Computed values

| Crystal | Space group | Case | Theory | Result |
|---|---|---|---|---|
| monoclinic FeNiP₆ | #12 | - | r²SCAN | heat of formation -0.40 eV per atom |
| tetragonal ReRuAlSi₂ | #107 | - | r2SCAN, quasi-harmonic to first order | thermal expansion coefficient along the c axis at 300 K calculated with r2SCAN 6.7 10⁻⁶/K |
| monoclinic HgZn₂Si₃As₆ | #5 | (302̄) facet | r²SCAN | surface energy per unit area 0.70 J m-2 |
| trigonal BiCdSbO₆ | #149 | - | r²SCAN | density 7.38 g/cm^3; decomposition energy (negative if stable) 69 meV/atom; cohesive energy per atom 3.79 eV per atom |
| orthorhombic Al₂WO₆ | #60 | (010) facet | r²SCAN | surface energy per unit area 1.11 J m-2 |
| orthorhombic ordered NiGe₀.₅Si₀.₅ | #26 | - | r²SCAN | G-modulus 81 GPa; E-modulus 208 GPa |
| Al2TiV3O8 | R-3m | - | r²SCAN | density 4.49 g/cm^3; decomposition energy (negative if stable) 7 meV/atom; cohesive energy per atom 6.37 eV per atom; DOS at the Fermi level 0.22 per eV per atom |
| Hf2PtN | Cmcm | (011) surface | r²SCAN | surface energy per unit area 1.97 J m-2 |
| orthorhombic LuGe₂ | #65 | - | r²SCAN | density 8.78 g/cm^3; decomposition energy (negative if stable) 31 meV/atom; cohesive energy per atom 4.58 eV per atom; DOS at the Fermi level 0.36 per eV per atom |
| monoclinic Sr₂Bi₂HfTa₂O₁₂ | #7 | - | r2SCAN+rVV10 | bulk modulus 97 GPa |
| hexagonal Ba₄Mo₁₄N₂₁ | #174 | - | r²SCAN | heat of formation -0.76 eV per atom |
| orthorhombic FeCoB | #46 | (100) facet | r²SCAN | surface energy per unit area 2.91 J m-2 |
| trigonal SrBePH | #156 | - | a search for surface states (r2SCAN) | calculated extent of unoccupied surface states into the band gap 0.31 eV; calculated extent of occupied surface states into the band gap 0.00 eV; calculated total extent of surface states into the band gap 0.31 eV |
| Hf4C3As | P63/mmc | - | r²SCAN | density 12.14 g/cm^3; decomposition energy (negative if stable) -1 meV/atom; cohesive energy per atom 7.55 eV per atom; DOS at the Fermi level 0.20 per eV per atom |
| orthorhombic B₂AsP | #33 | - | r2SCAN+rVV10 | volume 12.6 A^3/atom |
| orthorhombic TiNbNi₆ | #25 | - | r²SCAN | G-modulus 85 GPa; E-modulus 225 GPa |
| Zr5Ir3Au7 | Cmcm | (010) surface | r²SCAN | vacuum work function 4.87 eV |
| tetragonal ordered Mg₀.₅Cd₀.₅Se | #122 | v_Se⁰, Se-rich limit | r2SCAN+rVV10 | ΔE_f 3.46 eV |
| K2La2Se3 | R-3m | - | vdW-DF-cx | volume 35.2 A^3/atom |
| hexagonal NiPtAl | #189 | - | r²SCAN | volume 13.0 A^3/atom |
| tetragonal FrCsS | #129 | - | rev-vdW-DF2 | total magnetic moment per atom 0.00 μB/atom |
| monoclinic Hf₇Pd₃₅Te₁₂ | #12 | (010) facet | RPBE | S adsorption energy (RPBE) -0.54 eV |
| monoclinic Li₄Ni₅O₁₂ | #15 | element: O | r2SCAN+U | surface V_O formation energy 0.39 eV |
| Ni9Al8Si8 | F-43m | neutral Ni vacancy, Ni-rich | r²SCAN | ΔE_f 0.51 eV |